DFT results

Task: estimate the ωB97X-D3(BJ) result for gaseous WBr3⁺ (triplet, cation of: tungsten tribromide) (remark: a ground state's spin is unsure).
Answer: zero-point energy E$_{ZP}$ 0.068 eV

Task: estimate the ωB97X-D3(BJ) result for gaseous SiCl2Br2⁻ (doublet, anion of: dibromodichlorosilane).
Answer: zero-point energy E$_{ZP}$ 0.132 eV, harmonic frequency of the softest vibrational mode 74 cm⁻¹ and max. harmonic vib. freq. 503 cm⁻¹

Q: What does ωB97X-D3(BJ) give for gaseous SnMe3(NC4H8)⁻ (doublet, anion of: trimethyl(pyrrolidino)tin) (remark: the ion is at best metastable)?
A: The zero-point energy E$_{ZP}$ is 6.077 eV.

Task: estimate the ωB97X-D3(BJ) result for gaseous SiF2(OH) (name: difluoro(hydroxo)silicon).
Answer: zero-point energy E$_{ZP}$ 0.533 eV, harmonic frequency of the softest vibrational mode 182 cm⁻¹ and max. harmonic vib. freq. 3917 cm⁻¹

Task: estimate the ωB97X-D3(BJ) result for gaseous BH(OMe)⁻ (singlet, anion of: hydrido(methoxo)boron).
Answer: zero-point energy E$_{ZP}$ 1.387 eV, harmonic frequency of the softest vibrational mode 119 cm⁻¹ and max. harmonic vib. freq. 3073 cm⁻¹

Task: estimate the ωB97X-D3(BJ) result for gaseous W(vinyl)F5⁺ (doublet, rearranged, cation of: pentafluoro(vinyl)tungsten).
Answer: zero-point energy E$_{ZP}$ 1.526 eV

Task: estimate the ωB97X-D3(BJ) result for gaseous MoH2Cl3⁺ (triplet, rearranged, cation of: trichlorodihydridomolybdenum).
Answer: zero-point energy E$_{ZP}$ 0.530 eV, harmonic frequency of the softest vibrational mode 79 cm⁻¹ and max. harmonic vib. freq. 3698 cm⁻¹

Task: estimate the ωB97X-D3(BJ) result for gaseous AlEtCl2 (name: dichloro(ethyl)aluminium).
Answer: zero-point energy E$_{ZP}$ 1.863 eV

Task: estimate the ωB97X-D3(BJ) result for gaseous ZnF(acac)⁺ (doublet, cation of: (acetylacetonato)fluorozinc).
Answer: zero-point energy E$_{ZP}$ 3.080 eV

Task: estimate the ωB97X-D3(BJ) result for gaseous ZrI4 (name: zirconium tetraiodide).
Answer: zero-point energy E$_{ZP}$ 0.080 eV, harmonic frequency of the softest vibrational mode 44 cm⁻¹ and max. harmonic vib. freq. 288 cm⁻¹

Q: What does ωB97X-D3(BJ) give for gaseous CuCl⁻ (doublet, anion of: copper monochloride)?
A: The zero-point energy E$_{ZP}$ is 0.017 eV and the harmonic vibrational frequency is 282 cm⁻¹.

Q: What does ωB97X-D3(BJ) give for gaseous GeMe3(OtBu) (name: (tert-butoxy)trimethylgermane)?
A: The zero-point energy E$_{ZP}$ is 6.462 eV.

Task: estimate the ωB97X-D3(BJ) result for gaseous Sn(SH)4⁺ (doublet, cation of: tetrakis(sulfanyl)tin).
Answer: zero-point energy E$_{ZP}$ 1.050 eV

Q: What does ωB97X-D3(BJ) give for gaseous Hf(NH2)(NMe2)2⁻ (singlet, anion of: amidobis(dimethylamido)hafnium)?
A: The zero-point energy E$_{ZP}$ is 5.011 eV.

Task: estimate the ωB97X-D3(BJ) result for gaseous ZrPhCl3⁺ (doublet, cation of: trichloro(phenyl)zirconium).
Answer: zero-point energy E$_{ZP}$ 2.540 eV

Q: What does ωB97X-D3(BJ) give for gaseous AsMe2(NHMe)⁺ (doublet, cation of: dimethyl(methylamino)arsine)?
A: The zero-point energy E$_{ZP}$ is 3.526 eV.

Task: estimate the ωB97X-D3(BJ) result for gaseous CH2FCH2⁺ (singlet, rearranged, cation of: 2-fluoroethyl radical).
Answer: zero-point energy E$_{ZP}$ 1.494 eV, harmonic frequency of the softest vibrational mode 118 cm⁻¹ and max. harmonic vib. freq. 3203 cm⁻¹

Task: estimate the ωB97X-D3(BJ) result for gaseous Ta(NMe2)5 (name: pentakis(dimethylamido)tantalum (PDMAT)).
Answer: zero-point energy E$_{ZP}$ 11.243 eV

Task: estimate the ωB97X-D3(BJ) result for gaseous PCl2(OiPr)⁻ (doublet, anion of: dichloro(isopropoxy)phosphine).
Answer: zero-point energy E$_{ZP}$ 2.749 eV

Task: estimate the ωB97X-D3(BJ) result for gaseous RuI4 (name: ruthenium tetraiodide).
Answer: zero-point energy E$_{ZP}$ 0.081 eV, harmonic frequency of the softest vibrational mode 46 cm⁻¹ and max. harmonic vib. freq. 293 cm⁻¹

Q: What does ωB97X-D3(BJ) give for gaseous GeO2⁺ (doublet, cation of: germanium dioxide)?
A: The zero-point energy E$_{ZP}$ is 0.134 eV.

Q: What does ωB97X-D3(BJ) give for gaseous GaCl(NMe3)⁺ (doublet, cation of: chloro(trimethylamine)gallium)?
A: The zero-point energy E$_{ZP}$ is 3.411 eV.

Q: What does ωB97X-D3(BJ) give for gaseous OsF2⁺ (sextet, cation of: osmium difluoride)?
A: The zero-point energy E$_{ZP}$ is 0.105 eV.

Q: What does ωB97X-D3(BJ) give for gaseous Nb(NH2)3⁻ (quartet, anion of: triamidoniobium) (remark: a ground state's spin is unsure)?
A: The zero-point energy E$_{ZP}$ is 1.941 eV.